MgB2GeO6 in R-3, no. 148; PBEsol; elastic Debye temperature θD 795.2 K
ScNiO3 in R3c, no. 161; HSE06 (remark: doubtful: it includes the strain energy of another functional's geometry); ΔHf -2.3 eV atom⁻¹
IrSBr in Pmmn, no. 59; r2SCAN+D3(BJ); ΔHf -0.6 eV atom⁻¹
GaAl7P2As6 in Pm, no. 6, +2% biaxial strain in the (100) plane, other dimensions held; TASK; me* 0.27 m_0